Computed values

- YLuO3 (R32), biaxial ε∥ = -1%, (11-20) plane: SevenNet-0 (machine-learned potential) E_strained − E_unstrained 1.994 meV atom⁻¹, ⟨σ∥⟩ (tension positive) -2.233 GPa
- ordered In0.5Ga1.5O3 (Cm), -2% [100] uniaxial strain: GFN1-xTB (tight binding) E_strained − E_unstrained 1.830 meV atom⁻¹, uniaxial tensile stress (negative in compression) -2.473 GPa
- FeAu7 (I4/mmm), uniaxially strained by +2% along [110], zero transverse strain: PET-OMat-S (machine-learned potential) E_strained − E_unstrained 2.998 meV atom⁻¹, uniaxial tensile stress (negative in compression) 2.689 GPa
- InGa2Al2P5 (R3m), biaxial ε∥ = -3%, (11-20) plane: PET-MAD-S 1.6 (machine-learned potential) E_strained − E_unstrained 20.02 meV atom⁻¹, ⟨σ∥⟩ (tension positive) -5.201 GPa
- Co3Ni3Sn4TeS3 (Cm), -2.4% [010] uniaxial strain: PET-OMAD-S (machine-learned potential) E_strained − E_unstrained 3.219 meV atom⁻¹, uniaxial tensile stress (negative in compression) -2.779 GPa
- ordered Cd0.5Zn0.5O (P-4m2), shear strain of +3% between the [110] and [001] directions: DFT (LDA) E_strained − E_unstrained 1.366 meV atom⁻¹, σ_shear 1.117 GPa
- Ta5NbN6 (Cm), +2% [100] uniaxial strain: PET-MAD-S 1.6 (machine-learned potential) E_strained − E_unstrained 5.430 meV atom⁻¹, uniaxial tensile stress (negative in compression) 7.646 GPa
- Sr2ZrTiO6 (I4/m), biaxial ε∥ = +3%, (110) plane: PET-OMat-S (machine-learned potential) E_strained − E_unstrained 23.30 meV atom⁻¹, ⟨σ∥⟩ (tension positive) 8.938 GPa
- MnFe2Co4Ni5 (Pmm2), +1.6% equibiaxial strain in (001), other strain components zero: DFT-PBE (remark: doubtful) E_strained − E_unstrained 6.891 meV atom⁻¹
- Cs3RbCl4 (Cmmm), -1% uniaxial strain along [010]: DFT-PBE E_strained − E_unstrained 0.615 meV atom⁻¹, uniaxial tensile stress (negative in compression) -0.334 GPa
- ordered Ga0.5Al0.5N (Cm), biaxial ε∥ = -2.4%, (100) plane: CHGNet 0.3.0 (machine-learned potential) E_strained − E_unstrained 14.25 meV atom⁻¹, ⟨σ∥⟩ (tension positive) -8.566 GPa
- potassium triselenide (Cmc21), biaxial ε∥ = -1%, (010) plane: CHGNet 0.3.0 (machine-learned potential) (remark: doubtful: it relaxed to a cell whose proportions differ from the given one's by over 8%) E_strained − E_unstrained 0.148 meV atom⁻¹, ⟨σ∥⟩ (tension positive) -0.053 GPa
- nickel diarsenide (C2/c), +2% [001] uniaxial strain: PET-OMAD-S (machine-learned potential) E_strained − E_unstrained 4.813 meV atom⁻¹, uniaxial tensile stress (negative in compression) 4.541 GPa
- TiSi2O6 (C2), biaxial ε∥ = -1.6%, (001) plane: PET-MAD-S 1.6+D3(BJ) (machine-learned potential) E_strained − E_unstrained 1.420 meV atom⁻¹, ⟨σ∥⟩ (tension positive) -1.047 GPa
- Hf2VN3 (P-3m1), biaxial ε∥ = +2.4%, (11-20) plane: MACE-MPA-0 (machine-learned potential) E_strained − E_unstrained 15.89 meV atom⁻¹, ⟨σ∥⟩ (tension positive) 9.486 GPa
- DyFeCo4 (P-6m2), biaxial ε∥ = +1%, (0001) plane: SevenNet-l3i5 (machine-learned potential) E_strained − E_unstrained 1.617 meV atom⁻¹, ⟨σ∥⟩ (tension positive) 1.848 GPa
- ordered Cd0.875Zn0.125S (P3m1), biaxial ε∥ = -0.8%, (11-20) plane: Stillinger-Weber (force field) E_strained − E_unstrained 1.362 meV atom⁻¹, ⟨σ∥⟩ (tension positive) -1.137 GPa
- Cs2CuF6 (Fm-3m), biaxial ε∥ = -3%, (001) plane: PET-OMat-S (machine-learned potential) E_strained − E_unstrained 0.454 meV atom⁻¹, ⟨σ∥⟩ (tension positive) -0.353 GPa
- ZrNbRu2Si2 (Pm), +2% biaxial strain in the (010) plane: DFT-PBEsol (remark: doubtful) E_strained − E_unstrained 9.305 meV atom⁻¹
- Na3As-type Rb3As (P63/mmc), +2% biaxial strain in the (0001) plane, other dimensions held: DFT-PBE E_strained − E_unstrained 2.856 meV atom⁻¹, ⟨σ∥⟩ (tension positive) 0.482 GPa
- TiV2NbO8 (C2/m), +1% equibiaxial strain in (010), other strain components zero: PET-OMat-S (machine-learned potential) E_strained − E_unstrained 2.591 meV atom⁻¹, ⟨σ∥⟩ (tension positive) 3.638 GPa
- Fe2GaO4 (Imma), biaxial ε∥ = -2.4%, (001) plane: MACE-MPA-0 (machine-learned potential) E_strained − E_unstrained 5.672 meV atom⁻¹, ⟨σ∥⟩ (tension positive) -3.486 GPa
- ordered Hf0.25Zr0.75N (P-6m2), biaxial ε∥ = -0.75%, (0001) plane: DFT-PBEsol E_strained − E_unstrained 2.692 meV atom⁻¹, ⟨σ∥⟩ (tension positive) -4.598 GPa
- monoclinic lanthanum niobate, +1% equibiaxial strain in (010), other strain components zero: MACE-MPA-0 (machine-learned potential) E_strained − E_unstrained 2.446 meV atom⁻¹, ⟨σ∥⟩ (tension positive) 2.646 GPa
- rock-salt NaBr (Fm-3m), +2.4% biaxial strain in the (001) plane, other dimensions held: PBE+D3(BJ) E_strained − E_unstrained 5.008 meV atom⁻¹, ⟨σ∥⟩ (tension positive) 1.237 GPa
- ordered MoSe0.5Te1.5 (P3m1), +1.5% [11-20] uniaxial strain: DFT (LDA) E_strained − E_unstrained 2.016 meV atom⁻¹, uniaxial tensile stress (negative in compression) 2.024 GPa
- CaMgHf2P4 (P4/mmm), shear strain of +2.25% between the [110] and [001] directions: DFT-PBE E_strained − E_unstrained 1.344 meV atom⁻¹, σ_shear 0.997 GPa
- PbZrBr6, 2D sheet, -1.5% equibiaxial in-plane strain: DFT-PBEsol E_strained − E_unstrained 1.375 meV atom⁻¹, mean in-plane 2D stress (positive = tensile) -0.261 N/m
- Ca4HfN4 (P-1), +2% equibiaxial strain in (100), other strain components zero: PET-OMat-S (machine-learned potential) E_strained − E_unstrained 8.499 meV atom⁻¹, ⟨σ∥⟩ (tension positive) 3.851 GPa
- RuRh (C2/m), +1.6% biaxial strain in the (100) plane: PET-MAD-S 1.6 (machine-learned potential) E_strained − E_unstrained 12.10 meV atom⁻¹, ⟨σ∥⟩ (tension positive) 8.634 GPa
- Ni4AuCuSn2 (R-3m), biaxial ε∥ = -3.6%, (10-10) plane: PET-OMat-S (machine-learned potential) E_strained − E_unstrained 10.32 meV atom⁻¹, ⟨σ∥⟩ (tension positive) -3.631 GPa
- ordered Ga0.5Al0.5P (Cm), biaxial ε∥ = +1%, (010) plane: MACE-MPA-0 (machine-learned potential) E_strained − E_unstrained 2.178 meV atom⁻¹, ⟨σ∥⟩ (tension positive) 1.682 GPa